r²SCAN-D4//ωB97X-D3(BJ) predicts that the process IrH₂Cl(g) + e⁻ → IrHCl(g) + H⁺(g) + 2e⁻ (remark: not checked against measurements) has a thermochemical threshold energy at 0 K of 16.79 eV.
ωB97M-V//ωB97X-D3(BJ) gives the SH⁺ + WCl₅ + 2e⁻ fragmentation channel of gas-phase WCl₅(SH) under electron impact (remark: not checked against measurements) a thermochemical threshold energy at 0 K of 11.51 eV.
PBE0-D3(BJ)//ωB97X-D3(BJ) predicts that the gas-phase dissociative ionization e⁻ + GaMe2(dmae) → GaMe2 + dmae⁺ (rearranged) + 2 e⁻ (dmae: 2-dimethylaminoethoxo) (remark: not checked against measurements) has a thermochemical threshold energy at 0 K of 9.49 eV.
ωB97M-V//ωB97X-D3(BJ) gives the dissociative attachment of a free electron to TaHCl₃ (gas phase, products TaHCl₂⁻ and Cl) (remark: not checked against measurements; a ground state's spin is unsure) a thermochemical threshold energy at 0 K of 3.50 eV.
PBE0-D3(BJ)//ωB97X-D3(BJ) gives the gas-phase dissociative ionization e⁻ + Y(EtCp)2 → Y(EtCp) + EtCp⁺ + 2 e⁻ (remark: not checked against measurements; a ground state's spin is unsure) a thermochemical threshold energy at 0 K of 12.03 eV.
B2GP-PLYP-D3(BJ)//ωB97X-D3(BJ) gives the dissociative attachment of a free electron to SiF₃(SH) (gas phase, products SiF₂(SH)⁻ and F) (remark: not checked against measurements) a thermochemical threshold energy at 0 K of 4.54 eV.
ωB97M-V//ωB97X-D3(BJ) gives the gas-phase ion-pair formation e⁻ + Mo(PF3)5 → Mo(PF3)4⁺ + PF3⁻ + e⁻ (remark: not checked against measurements) a thermochemical threshold energy at 0 K of 10.06 eV.
r²SCAN-D4//ωB97X-D3(BJ) predicts that the gas-phase dissociative ionization e⁻ + TeHF → TeH⁺ + F + 2 e⁻ (remark: not checked against measurements) has a thermochemical threshold energy at 0 K of 12.41 eV.
B2GP-PLYP-D3(BJ)//ωB97X-D3(BJ) gives the gas-phase dissociative ionization e⁻ + TaHCl → TaCl⁺ + H + 2 e⁻ (remark: not checked against measurements; a ground state's spin is unsure) a thermochemical threshold energy at 0 K of 10.25 eV.
ωB97M-V//ωB97X-D3(BJ) predicts that the gas-phase dissociative ionization e⁻ + GaMe(NCO) → GaMe⁺ + NCO + 2 e⁻ (remark: not checked against measurements) has a thermochemical threshold energy at 0 K of 10.62 eV.
B2GP-PLYP-D3(BJ)//ωB97X-D3(BJ) predicts that the gas-phase dissociative electron attachment e⁻ + TiCl3(StBu) → TiCl2(StBu) + Cl⁻ (remark: not checked against measurements) has a thermochemical threshold energy at 0 K of 0.70 eV.
PBE0-D3(BJ)//ωB97X-D3(BJ) gives the gas-phase ion-pair formation e⁻ + ZrF4(NMe3) → ZrF4⁻ + NMe3⁺ + e⁻ (remark: not checked against measurements) a thermochemical threshold energy at 0 K of 8.09 eV.